r2SCAN-D4/SMD//B3LYP-D4 with no outer waters gives the aqueous conversion of [Hg(C2H3O2)2(H2O)2] (distorted seesaw, singlet, ligand bound by 2 carboxyl O) to [Hg(C2H3O2)2] (linear, singlet, ligand bound by 2 carboxyl O) (balanced by liquid water; ligand, in any protonation state: acetate) (remark: not checked against measurements) a standard Gibbs energy change at 25 °C of -6.9 kJ/mol.
PBE0-D3(BJ)/SMD//B3LYP-D4 with no outer waters predicts that the aqueous conversion of [Ce(C3H2O4)2(H2O)4]⁻ (square antiprismatic, doublet, ligand bound by 4 carboxyl O) to [Ce(C3H2O4)2(H2O)4]⁻ (capped octahedral, doublet, ligand bound by 3 carboxyl O) (ligand, in any protonation state: malonate) (remark: not checked against measurements) has a standard Gibbs energy change at 25 °C of 9.8 kJ/mol.
r2SCAN-D4/SMD//B3LYP-D4 with no outer waters predicts that the aqueous conversion of [Hg(C5H7O2)(H2O)3]⁺ (roughly seesaw, singlet, ligand bound by 1 C) to [Hg(C5H7O2)(H2O)]⁺ (linear, singlet, ligand bound by 1 C) (balanced by liquid water; ligand, in any protonation state: acetylacetonate) (remark: not checked against measurements) has a standard Gibbs energy change at 25 °C of 1.3 kJ/mol.
r2SCAN-D4/SMD//B3LYP-D4 with no outer waters gives the aqueous conversion of [Ce(C3H5O3)(H2O)7]²⁺ (tricapped trigonal prismatic, doublet, ligand bound by 1 alcohol OH and 1 carboxyl O, protonated at coordinated alcohol O) to [Ce(C3H5O3)(H2O)7]²⁺ (square antiprismatic, doublet, ligand bound by 1 carboxyl O, protonated at alcohol O) (ligand, in any protonation state: L-lactate) (remark: not checked against measurements; Ce's f orbital was held fixed, which can move it by several kJ/mol) a standard Gibbs energy change at 25 °C of 6.1 kJ/mol.
ωB97M-V/SMD//B3LYP-D4 with no outer waters gives the aqueous conversion of [Ca(C6H6O7)(H2O)5] (dodecahedral, singlet, ligand bound by 1 alcohol OH and 2 carboxyl O, protonated at carboxyl O and coordinated alcohol O) to [Ca(C6H6O7)(H2O)6] (capped trigonal prismatic, singlet, ligand bound by 1 carboxyl O, protonated at alcohol O and carboxyl O) (balanced by liquid water; ligand, in any protonation state: citrate) (remark: not checked against measurements) a standard Gibbs energy change at 25 °C of 17.0 kJ/mol.
r2SCAN-D4/SMD//B3LYP-D4 with no outer waters predicts that the aqueous conversion of [Ce(C4H5NO4)(H2O)6]⁺ (tricapped trigonal prismatic, doublet, ligand bound by 1 amine N and 2 carboxyl O) to [Ce(C4H6NO4)(OH)(H2O)6]⁺ (square antiprismatic, doublet, ligand bound by 1 carboxyl O, protonated at amine N) (balanced by liquid water; ligand, in any protonation state: L-aspartate) (remark: not checked against measurements; Ce's f orbital was held fixed, which can move it by several kJ/mol) has a standard Gibbs energy change at 25 °C of 14.2 kJ/mol.
ωB97M-V/SMD//B3LYP-D4 with no outer waters predicts that the aqueous conversion of [Hf(C4H6NO4)(OH)3(H2O)2] (distorted octahedral, singlet, ligand bound by 1 carboxyl O, protonated at amine N) to [Hf(C4H6NO4)(OH)3(H2O)] (octahedral, singlet, ligand bound by 2 carboxyl O, protonated at amine N) (balanced by liquid water; ligand, in any protonation state: L-aspartate) (remark: not checked against measurements) has a standard Gibbs energy change at 25 °C of 6.9 kJ/mol.
ωB97M-V/SMD//B3LYP-D4 with no outer waters predicts that the aqueous conversion of [Y(C3H2O4)2(H2O)5]⁻ (square antiprismatic, singlet, ligand bound by 3 carboxyl O) to [Y(C3H2O4)2(H2O)4]⁻ (dodecahedral, singlet, ligand bound by 4 carboxyl O) (balanced by liquid water; ligand, in any protonation state: malonate) (remark: not checked against measurements) has a standard Gibbs energy change at 25 °C of -4.2 kJ/mol.
ωB97M-V/SMD//B3LYP-D4 with 12 explicit outer waters and a learned potential's vibrations predicts that the aqueous conversion of [Pb(C3H4N2)2(H2O)4]²⁺ (octahedral, singlet, ligand bound by 2 ring N, protonated at ring N ×2) to [Pb(C3H4N2)2(H2O)3]²⁺ (square pyramidal, singlet, ligand bound by 2 ring N, protonated at ring N ×2) (balanced by liquid water; ligand, in any protonation state: pyrazole) (remark: not checked against measurements; unsure by about 10 kJ/mol) has a standard Gibbs energy change at 25 °C of 3.0 kJ/mol.
ωB97M-V/SMD//B3LYP-D4 with 12 explicit outer waters and a learned potential's vibrations predicts that the aqueous conversion of [Sc(C2H7O7P2)(H2O)6]²⁺ (square antiprismatic, singlet, ligand bound by 2 phosphoryl O, protonated at alcohol O and phosphoryl O ×3) to [Sc(C2H7O7P2)(H2O)5]²⁺ (capped octahedral, singlet, ligand bound by 2 phosphoryl O, protonated at alcohol O and phosphoryl O ×3) (balanced by liquid water; ligand, in any protonation state: 1-hydroxyethane-1,1-diphosphonate) (remark: not checked against measurements; unsure by about 10 kJ/mol) has a standard Gibbs energy change at 25 °C of 19.0 kJ/mol.
PBE0-D3(BJ)/SMD//B3LYP-D4 with no outer waters predicts that the aqueous conversion of [In(C2HO4)(H2O)5]²⁺ (octahedral, singlet, ligand bound by 1 carboxyl O, protonated at carboxyl O) to [In(C2HO4)(H2O)4]²⁺ (octahedral, singlet, ligand bound by 2 carboxyl O, protonated at carboxyl O) (balanced by liquid water; ligand, in any protonation state: oxalate) (remark: not checked against measurements) has a standard Gibbs energy change at 25 °C of 2.0 kJ/mol.
ωB97M-V/SMD//B3LYP-D4 with no outer waters predicts that the aqueous conversion of [Hg(C2H8N2)(OH)(H2O)]⁺ (distorted seesaw, singlet, ligand bound by 2 amine N) to [Hg(C2H8N2)(OH)]⁺ (T-shaped, singlet, ligand bound by 2 amine N) (balanced by liquid water; ligand, in any protonation state: ethylenediamine) (remark: not checked against measurements) has a standard Gibbs energy change at 25 °C of -4.8 kJ/mol.
ωB97M-V/SMD//B3LYP-D4 with 12 explicit outer waters and a learned potential's vibrations gives the aqueous conversion of [Ta(C3H2O4)(C3H3O4)(OH)3]⁻ (octahedral, singlet, ligand bound by 3 carboxyl O, protonated at carboxyl O) to [Ta(C3H2O4)2(OH)2]⁻ (octahedral, singlet, ligand bound by 4 carboxyl O) (balanced by liquid water; ligand, in any protonation state: malonate) (remark: not checked against measurements; unsure by about 10 kJ/mol) a standard Gibbs energy change at 25 °C of 9.0 kJ/mol.
ωB97M-V/SMD//B3LYP-D4 with no outer waters gives the aqueous conversion of [Fe(C7H4O3)(H2O)4]⁺ (octahedral, sextet, ligand bound by 1 carboxyl O and 1 phenolic O) to [Fe(C7H5O3)(OH)(H2O)4]⁺ (octahedral, sextet, ligand bound by 1 carboxyl O, protonated at phenolic O) (balanced by liquid water; ligand, in any protonation state: salicylate) (remark: not checked against measurements) a standard Gibbs energy change at 25 °C of 14.2 kJ/mol.
LC-ωPBE-D3(BJ)/SMD//B3LYP-D4 with no outer waters predicts that the aqueous conversion of [Mn(C2H3O2)(H2O)5]²⁺ (octahedral, quintet, ligand bound by 1 carboxyl O) to [Mn(C2H4O2)(OH)(H2O)4]²⁺ (octahedral, quintet, ligand bound by 1 carboxyl O, protonated at carboxyl O) (balanced by liquid water; ligand, in any protonation state: acetate) (remark: not checked against measurements) has a standard Gibbs energy change at 25 °C of -10.6 kJ/mol.
ωB97M-V/SMD//B3LYP-D4 with 12 explicit outer waters and a learned potential's vibrations gives the aqueous conversion of [La(C2H7O7P2)(H2O)7]²⁺ (tricapped trigonal prismatic, singlet, ligand bound by 2 phosphoryl O, protonated at alcohol O and phosphoryl O ×3) to [La(C2H7O7P2)(H2O)8]²⁺ (capped square antiprismatic, singlet, ligand bound by 1 phosphoryl O, protonated at alcohol O and phosphoryl O ×3) (balanced by liquid water; ligand, in any protonation state: 1-hydroxyethane-1,1-diphosphonate) (remark: not checked against measurements; unsure by about 10 kJ/mol) a standard Gibbs energy change at 25 °C of 29.0 kJ/mol.
r2SCAN-D4/SMD//B3LYP-D4 with no outer waters predicts that the aqueous conversion of [Cd(C2H8N2)(OH)(H2O)2]⁺ (distorted trigonal bipyramidal, singlet, ligand bound by 2 amine N) to [Cd(C2H8N2)(OH)(H2O)]⁺ (tetrahedral, singlet, ligand bound by 2 amine N) (balanced by liquid water; ligand, in any protonation state: ethylenediamine) (remark: not checked against measurements) has a standard Gibbs energy change at 25 °C of -0.2 kJ/mol.
LC-ωPBE-D3(BJ)/SMD//B3LYP-D4 with no outer waters gives the aqueous conversion of [Ga(C3H4N2)2(OH)(H2O)3]²⁺ (octahedral, singlet, ligand bound by 2 ring N, protonated at ring N ×2) to [Ga(C3H4N2)2(OH)(H2O)2]²⁺ (trigonal bipyramidal, singlet, ligand bound by 2 ring N, protonated at ring N ×2) (balanced by liquid water; ligand, in any protonation state: pyrazole) (remark: not checked against measurements) a standard Gibbs energy change at 25 °C of 7.2 kJ/mol.
PBE0-D3(BJ)/SMD//B3LYP-D4 with no outer waters predicts that the aqueous conversion of [Sr(C2H4NO2)(OH)(H2O)6] (distorted dodecahedral, singlet, ligand bound by 1 carboxyl O) to [Sr(C2H4NO2)(OH)(H2O)4] (capped octahedral, singlet, ligand bound by 1 amine N and 1 carboxyl O) (balanced by liquid water; ligand, in any protonation state: glycinate) (remark: not checked against measurements) has a standard Gibbs energy change at 25 °C of -2.4 kJ/mol.
LC-ωPBE-D3(BJ)/SMD//B3LYP-D4 with no outer waters gives the aqueous conversion of [Ga(C8H4O4)(H2O)4]⁺ (octahedral, singlet, ligand bound by 2 carboxyl O) to [Ga(C8H5O4)(OH)(H2O)4]⁺ (octahedral, singlet, ligand bound by 1 carboxyl O, protonated at carboxyl O) (balanced by liquid water; ligand, in any protonation state: phthalate) (remark: not checked against measurements) a standard Gibbs energy change at 25 °C of 14.0 kJ/mol.
PBE0-D3(BJ)/SMD//B3LYP-D4 with no outer waters gives the aqueous conversion of [Zn(H2PO4)3(H2O)3]⁻ (octahedral, singlet, ligand bound by 2 phosphoryl O and 1 phosphoryl OH, protonated at coordinated phosphoryl O and phosphoryl O ×5) to [Zn(H2PO4)3(H2O)]⁻ (tetrahedral, singlet, ligand bound by 3 phosphoryl O, protonated at phosphoryl O ×6) (balanced by liquid water; ligand, in any protonation state: phosphate) (remark: not checked against measurements) a standard Gibbs energy change at 25 °C of -18.6 kJ/mol.
PBE0-D3(BJ)/SMD//B3LYP-D4 with no outer waters gives the aqueous conversion of [Co(NO3)2(H2O)4]⁺ (octahedral, singlet, ligand bound by 2 O) to [Co(NO3)2(H2O)3]⁺ (octahedral, singlet, ligand bound by 3 O) (balanced by liquid water; ligand, in any protonation state: nitrate) (remark: not checked against measurements) a standard Gibbs energy change at 25 °C of 10.0 kJ/mol.
ωB97M-V/SMD//B3LYP-D4 with no outer waters predicts that the aqueous conversion of [Sr(SO4)(OH)(H2O)5]⁻ (capped trigonal prismatic, singlet, ligand bound by 1 sulfuryl O) to [Sr(SO4)(OH)(H2O)4]⁻ (capped trigonal prismatic, singlet, ligand bound by 2 sulfuryl O) (balanced by liquid water; ligand, in any protonation state: sulfate) (remark: not checked against measurements) has a standard Gibbs energy change at 25 °C of -0.6 kJ/mol.
PBE0-D3(BJ)/SMD//B3LYP-D4 with no outer waters predicts that the aqueous conversion of [In(C5H8NO2)(H2O)4]²⁺ (octahedral, singlet, ligand bound by 1 amine N and 1 carboxyl O) to [In(C5H9NO2)(OH)(H2O)4]²⁺ (octahedral, singlet, ligand bound by 1 carboxyl O, protonated at amine N) (balanced by liquid water; ligand, in any protonation state: L-prolinate) (remark: not checked against measurements) has a standard Gibbs energy change at 25 °C of 2.5 kJ/mol.
ωB97M-V/SMD//B3LYP-D4 with no outer waters predicts that the aqueous conversion of [HgBr(H2O)4]⁺ (distorted square pyramidal, singlet) to [HgBr(H2O)2]⁺ (T-shaped, singlet) (balanced by liquid water) (remark: not checked against measurements) has a standard Gibbs energy change at 25 °C of 4.9 kJ/mol.
ωB97M-V/SMD//B3LYP-D4 with 12 explicit outer waters and a learned potential's vibrations predicts that the aqueous conversion of [Y(SO4)2(H2O)6]⁻ (square antiprismatic, singlet, ligand bound by 2 sulfuryl O) to [Y(SO4)2(H2O)5]⁻ (capped octahedral, singlet, ligand bound by 2 sulfuryl O) (balanced by liquid water; ligand, in any protonation state: sulfate) (remark: not checked against measurements; unsure by about 10 kJ/mol) has a standard Gibbs energy change at 25 °C of 21.0 kJ/mol.
ωB97M-V/SMD//B3LYP-D4 with no outer waters gives the aqueous conversion of [Ti(C2H8O7P2)(OH)2(H2O)2]²⁺ (octahedral, singlet, ligand bound by 2 phosphoryl O, protonated at alcohol O and phosphoryl O ×4) to [Ti(C2H6O7P2)(H2O)5]²⁺ (pentagonal bipyramidal, singlet, ligand bound by 2 phosphoryl O, protonated at alcohol O and phosphoryl O ×2) (balanced by liquid water; ligand, in any protonation state: 1-hydroxyethane-1,1-diphosphonate) (remark: not checked against measurements) a standard Gibbs energy change at 25 °C of 38.1 kJ/mol.
r2SCAN-D4/SMD//B3LYP-D4 with no outer waters gives the aqueous conversion of [WO2(C2H2O3)(OH)]⁻ (distorted square pyramidal, singlet, ligand bound by 1 alcohol O and 1 carboxyl O) to [WO(C2H2O3)(OH)3]⁻ (octahedral, singlet, ligand bound by 1 alcohol O and 1 carboxyl O) (balanced by liquid water; ligand, in any protonation state: glycolate) (remark: not checked against measurements) a standard Gibbs energy change at 25 °C of 16.2 kJ/mol.
LC-ωPBE-D3(BJ)/SMD//B3LYP-D4 with no outer waters gives the aqueous conversion of [Fe(C6H12NO4)(H2O)2]²⁺ (distorted octahedral, sextet, ligand bound by 2 alcohol OH, 1 amine N and 1 carboxyl O, protonated at coordinated alcohol O ×2) to [Fe(C6H13NO4)(OH)(H2O)3]²⁺ (octahedral, sextet, ligand bound by 1 alcohol OH and 1 carboxyl O, protonated at alcohol O, amine N and coordinated alcohol O) (balanced by liquid water; ligand, in any protonation state: bicinate) (remark: not checked against measurements) a standard Gibbs energy change at 25 °C of 26.9 kJ/mol.
ωB97M-V/SMD//B3LYP-D4 with no outer waters predicts that the aqueous conversion of [Te(C4H3O6)(OH)4]⁻ (octahedral, singlet, ligand bound by 2 alcohol O, protonated at carboxyl O) to [Te(C4H3O6)(OH)4]⁻ (octahedral, singlet, ligand bound by 1 alcohol O and 1 carboxyl O, protonated at alcohol O) (ligand, in any protonation state: L-tartrate) (remark: not checked against measurements) has a standard Gibbs energy change at 25 °C of -0.6 kJ/mol.
PBE0-D3(BJ)/SMD//B3LYP-D4 with no outer waters predicts that the aqueous conversion of [Sc(C6H4O2)(OH)(H2O)3] (distorted octahedral, singlet, ligand bound by 2 phenolic O) to [Sc(C6H4O2)(OH)(H2O)4] (pentagonal bipyramidal, singlet, ligand bound by 2 phenolic O) (balanced by liquid water; ligand, in any protonation state: catecholate) (remark: not checked against measurements) has a standard Gibbs energy change at 25 °C of 18.3 kJ/mol.
LC-ωPBE-D3(BJ)/SMD//B3LYP-D4 with no outer waters predicts that the aqueous conversion of [Cd(H3SiO4)2(H2O)4] (octahedral, singlet, ligand bound by 2 O, protonated at O ×6) to [Cd(H3SiO4)2(H2O)3] (trigonal bipyramidal, singlet, ligand bound by 2 O, protonated at O ×6) (balanced by liquid water; ligand, in any protonation state: silicate) (remark: not checked against measurements) has a standard Gibbs energy change at 25 °C of 6.1 kJ/mol.